When ordered CdS0.6Te0.4 (space group I-4m2) is calculated with DFT (PBEsol), the bulk modulus is 52 GPa.
We ran SevenNet-0 (machine-learned potential) on SnMnCu2TeSe3 (space group Cm) and found that its bulk modulus is 48 GPa.
We ran PET-OMAD-S+D3(BJ) (machine-learned potential) on Hf2TiS5Se (space group Cm) and found that its bulk modulus is 49 GPa.
We ran SevenNet-0+D3(BJ) (machine-learned potential) on Ga2In2SeS2Te (space group Cm) and found that its bulk modulus is 28 GPa.
When ordered In0.5Ga0.5At3 (space group C2) is calculated with PET-MAD-S 1.6+D3(BJ) (machine-learned potential), the bulk modulus is 19 GPa.
We ran DFT (PBEsol) on CoLi7 (space group I4/mmm) and found that its bulk modulus is 19 GPa.
When AlTa (space group P-6m2) is calculated with DFT-LDA, the bulk modulus is 169 GPa.
When TiMo3Se2Te6 (space group P3m1) is calculated with rVV10, the bulk modulus is 40 GPa.
We ran PET-MAD-S 1.6 (machine-learned potential) on Cd2HgZnSe4 (space group R3m) and found that its bulk modulus is 50 GPa.
We ran DFT (PBEsol) on ordered CaAs0.25P2.75 (space group P1) and found that its bulk modulus is 34 GPa.
We ran PET-MAD-S 1.6 (machine-learned potential) on ZnAg4 (space group Immm) and found that its bulk modulus is 87 GPa.
We ran PET-MAD-S 1.6 (machine-learned potential) on Ca2BaPSb (space group P4mm) and found that its bulk modulus is 29 GPa.